| Crystal | Symmetry | System | Method | Remark | Result |
|---|---|---|---|---|---|
| rhombohedral LaAlO3 | R-3c | F on O's site next to interstitial H, charge 0 | r2SCAN | such values missed their lab check, which had only other elements | Al 2p binding energy shift relative to defect-free bulk in the initial-state approximation (single atom 1.9 Å from the defect centre) 0.15 eV; Al 2p binding energy shift relative to defect-free bulk in the initial-state approximation (single atom 2.2 Å from the defect centre) 0.14 eV; La 3d binding energy shift relative to defect-free bulk in the initial-state approximation (single atom 2.5 Å from the defect centre) -0.29 eV; La 3d binding energy shift relative to defect-free bulk in the initial-state approximation (single atom 2.6 Å from the defect centre) -0.35 eV; initial-state La 3d BE shift vs. pristine bulk (one atom at 3.0 Å from the defect center, lower-valued of 2 distinct environments there) -0.12 eV; La 3d BE shift vs. defect-free bulk in the initial-state approximation (single atom 3.0 Å from the defect centre, higher-valued of 2 environments at this distance) 0.01 eV |
| wurtzite aluminum nitride | P6$_3$mc | complex of Ge at the Al position and Ge at the Al position, charge state 0 | r2SCAN | such values missed their lab check, which had only other elements | Al 2p binding energy shift relative to defect-free bulk in the initial-state approximation (single atom 2.7 Å from the defect centre) 0.20 eV; Al 2p binding energy shift relative to defect-free bulk in the initial-state approximation (single atom 3.4 Å from the defect centre) 0.27 eV; Al 2p binding energy shift relative to defect-free bulk in the initial-state approximation (single atom 3.5 Å from the defect centre) 0.06 eV; Al 2p binding energy shift relative to defect-free bulk in the initial-state approximation (single atom 3.6 Å from the defect centre) -0.04 eV; initial-state ΔE$_B$(Al 2p) w.r.t. perfect crystal (avg. of 2 atoms at r = 4.1 Å from defect center, lower-valued of 2 site types at this r) 0.03 eV; Al 2p BE shift vs. defect-free bulk in the initial-state approximation (single atom 4.1 Å from the defect centre, higher-valued of 2 environments at this distance) 0.27 eV |
| α-Al2O3 | R-3c | Ge on Al's site next to Y on Al's site, charge +1 | r2SCAN | such values missed their lab check, which had only other elements | mean initial-state Al 2p binding energy shift of 2 atoms at 2.9 Å from the defect centre, relative to the pristine crystal 0.40 eV; mean initial-state Al 2p binding energy shift of 3 atoms at 3.0 Å from the defect centre, relative to the pristine crystal 0.38 eV |